Simulation summary

We ran r²SCAN on r²SCAN+rVV10 geometries on the reaction Si-O + H2 → Si-H + H-O of one molecule with one Si-O bond in amorphous phase of ZrSiO4 (average of 3 typical bonds) (remark: barely checked against measurements; a learned potential made the glass; probably about 0.2 eV too low, to judge by coupled cluster on molecules; the search is unsure in glasses with a metal; at some sites the attacked bond doesn't fully break; at some sites it includes the molecule's move from another atom, where it may react more easily) and found that its activation barrier ΔE‡ referenced to the molecule's most stable precursor state at the bond is 2.36 eV.
When Si (Fd-3m) doped with 0.781 at.% substitutional Cd (3.9×10²⁰ cm⁻³) (neutral dopants on a regular lattice, r2SCAN cell of the dopant-free crystal, SOC off) is calculated with r2SCAN meta-GGA (remark: not checked against measurements; its carriers are neither clearly free nor bound; the valence band edge is ill-defined), the theoretical average energy above E_v of the dopant-induced gap band in the minority-spin channel is 0.31 eV, the theoretical minimum energy E_min of the impurity-derived minority-spin gap states (vs. VBM) is 0.16 eV, the theoretical minority-spin in-gap impurity band maximum above the valence band edge is 0.47 eV, the occupation of the minority-spin impurity band in the band gap is 13 %, the projection of the spin-down (minority) in-gap impurity band onto the Cd atom is 18 % and the contribution of the atoms neighboring Cd to the minority-spin in-gap impurity band is 28 %.
When the breaking of the In-O bond by HF(aq) in indium silicate modeled as the cluster In(OH)2(H2O)-OSi(OH)3 (microsolvated by 3 extra waters, 1 mol/L etchant, metal binds the entering ligand first) is calculated with ωB97M-V/SMD//B3LYP-D4 (remark: this method missed its lab check; includes the metal's uptake of water; the metal may hold too few waters; forms with a further bridge, which can be much lower, were left out), the G(reactant complex) − G(separated reactants) at 25 °C is -54.7 kJ mol⁻¹ and the ΔG of TS1 for In-F bond formation at 25 °C with respect to the separate reactants is -27.9 kJ mol⁻¹.
When an ordered monolayer of the carboxylic acid C3H6O2 (R-COOH → RCOO* + ½ H2, R = ethyl) on bare (111)-oriented aluminum surface (molecular coverage 3.63 nm⁻², 1 per periodic cell) is calculated with optB88-vdW on rev-vdW-DF2 geometries (remark: this kind of calculation missed its lab check; such changes were mostly too negative; noisy by about 0.05 eV; a thicker slab binds a little more weakly), the change in work function after coating (Δφ) is -1.58 eV.
When the reaction InCH3(g) + H* → InH(CH3)* (insertion in a surface bond) at a surface Al atom on hydrogen-covered AlN(0001) (0.75 ML H coverage, 1.00 nm² surface cell) is calculated with transition-state theory on ωB97M-V//r²SCAN+rVV10 (remark: not checked against measurements; a lower path may exist), the log₁₀ of the rate of crossing the barrier from the gas, per free site, in s⁻¹, at p = 1 Torr and T = 1350 °C is 4.3, the log₁₀ of the rate of crossing the barrier from the gas, per free site, in s⁻¹, at p = 1 Torr and T = 1600 °C is 4.1, the common logarithm of the rate constant in s⁻¹ for the adsorbed reactant to cross the barrier at 1100 °C is 6.2, the common logarithm of the rate constant in s⁻¹ for the adsorbed reactant to cross the barrier at 1350 °C is 7.2 and the common logarithm of the rate constant in s⁻¹ for the adsorbed reactant to cross the barrier at 1600 °C is 8.0.
When Os_{C} in cubic C (#227) (charge -1, spin 1/2, about C3v symmetry, nucleus: Os with 12 C at 1.82 to 2.59 Å, part of the defect and with the most spin) is calculated with HSE06 hybrid DFT (remark: transition-metal guests' couplings missed their lab check; the orbital term is left out, and may be large; the isotropic part lacks core polarization; in a test radical the isotropic part was over 25% off the all-electron value), the ¹⁸⁹Os anisotropic hyperfine parameter b (A_∥ = a + 2b) is 168 MHz.
When a Ga atom (bonded to 5 O; 3.19 Å from the defect) at interstitial H (charge -1; as H on metal; nearest metals Ga at 1.6 Å, Ga at 2.5 Å, Ga at 3.0 Å, Ga at 3.2 Å and Ga at 3.3 Å) in Ga2O3 (amorphous) is calculated with HSE06 on r²SCAN geometries (remark: such values missed their lab check; a learned potential made the glass; usually not the lowest form at this charge; includes a lasting rearrangement of the glass), the gallium-71 quadrupolar coupling C_Q is 16.9 MHz.
We ran ωB97M-V/SMD//B3LYP-D4 on HF2⁻-induced Si–Si cleavage of Si(SiH3)(OH)2-SiH3 in water (cluster model for Si) (1 M etchant, 4 more waters treated explicitly, associative channel) (remark: this method missed its lab check) and found that its electronic energy of INT3 with respect to the isolated reactants, scissile bond broken and a new group attached to the central atom is -18.8 kJ mol⁻¹, its TS4 (3-fold H transfer) ΔE_el vs. infinitely separated reactants is -11.1 kJ mol⁻¹ and its E_elec(PC) rel. to isolated reactants is -164.9 kJ mol⁻¹.
We ran HSE06 on r²SCAN geometries on an O atom (bonded to 1 In, 2 Ga and 1 Zn; 2.96 Å from the defect) at an O vacancy (charge 0; the missing O was bonded to 1 In and 2 Ga; nearest metals Ga at 1.7 Å, Ga at 1.8 Å, In at 2.6 Å, In at 3.2 Å and Zn at 3.5 Å) in a-InGaZnO (In:Ga:Zn = 2:3:1) (remark: such values missed their lab check; a learned potential made the glass) and found that its ¹⁷O C_Q is 3.20 MHz.
When Y_{Si} in orthorhombic IrSi (#62) is calculated with RPBE on r²SCAN geometries (remark: not checked against measurements), the dissolution energy of Y with elemental bulk Y and Si as reference states is 1.65 eV.
We ran LAK on r²SCAN geometries on a Zn atom (bonded to 4 O; 2.47 Å from the defect) at interstitial H (charge -1; as a hydroxyl; nearest metals Zn at 2.5 Å, Zn at 2.6 Å, Zn at 2.6 Å, Zn at 2.6 Å and In at 2.7 Å) in amorphous In-Ga-Zn oxide (In:Ga:Zn = 1:1:2) (remark: such values missed their lab check; a learned potential made the glass; it may ionize in a larger cell; metals trap two of the electrons, and in HSE06 such forms are almost never as stable as charge +1; includes a lasting rearrangement of the glass; the sign means little, as η is near 1) and found that its nuclear quadrupole coupling constant C_Q of ⁶⁷Zn is 24.4 MHz.
We ran r²SCAN on r²SCAN+rVV10 geometries on the reaction Si-O + NH3 → Si-NH2 + H-O of one molecule with one Si-O bond in amorphous Zn2SiO4 (at one 1.6 Å bond picked for a low transition state, with the attacked Si bonded to 4 O, and the leaving O to 1 Si and 1 Zn at an angle of 109° to the bond) (remark: the same calculation in r2SCAN+rVV10 missed its lab check on reaction energies; a learned potential made the glass; other bonds change too; the search is unsure in glasses with a metal; includes a lasting rearrangement of the glass) and found that its reaction energy ΔE referenced to the isolated molecule and the bare glass, negative if favorable is -0.03 eV.
When Re_{Si} in α-quartz SiO2 (charge +1, spin 1, about C2 symmetry, nucleus: O with 2 Si at 1.60 to 1.62 Å, 3.99 Å from the atom with the most spin, mean of 2 alike) is calculated with DD-PBE0 on HSE06 geometries, the a_iso(¹⁷O) is -0.37 MHz, the anisotropic part b of the ¹⁷O hyperfine interaction (A∥ = a_iso + 2b) is -0.32 MHz, the C_Q(¹⁷O) is -5.51 MHz and the Voronoi spin population of the atom is 0.002 electrons.
We ran HSE06 ΔSCF on r²SCAN+rVV10 geometries on a Hf atom (bonded to 6 C and 2 Cl, and to 2 O of the surface) of intact adsorbed HfCp2Cl2 on hydroxylated monoclinic ZrO2(-111), with 4.5 bridging OH per nm² (coverage 0.75 per nm²) (remark: not checked against measurements; partly dissociated, with a bond stretched by over 18%; at best metastable, as a reacted form is lower; a bond of the surface opens; less sure for a transition metal in a compound) and found that its core-level Hf 4f7/2 binding-energy shift (relative to Hf bonded to 2 Cl and 10 C in gaseous HfCp2Cl2) is -0.90 eV.
When an O atom (neighbours Ga at 1.84 Å (which has 4 O), Ga at 1.89 Å (4 O), Zn at 2.01 Å (4 O); H at 2.19 Å; 2.19 Å from the defect) at interstitial H (charge -1; as H on metal; nearest metals In at 1.7 Å, Ga at 1.8 Å, Ga at 2.5 Å, Zn at 3.1 Å and Ga at 3.4 Å) in amorphous In-Ga-Zn oxide (In:Ga:Zn = 1:2:1) is calculated with r2SCAN meta-GGA (remark: such values missed their lab check; a learned potential made the glass; usually not the lowest form at this charge; includes a lasting rearrangement of the glass), the ¹⁷O C_Q is -4.78 MHz and the η_Q is 0.61.
We ran rev-vdW-DF2 on Al(C2H5)3* → Al(C2H5)2* + C2H5* over NiAl(110) terminated by Al and Ni, iPr-amd precoverage 1.2 nm⁻² (1.64 nm² cell, iPr-amd: N,N'-diisopropylacetamidinate) (remark: an earlier saddle may be higher) and found that its TS Al···C distance (bond cleavage) is 2.63 Å, its TS imaginary mode frequency with a frozen slab (absolute value) is 58 cm^-1, its net Bader charge of the adsorbate at the transition state is 0.06 e and its ZPVE correction to the forward barrier height is -0.01 eV.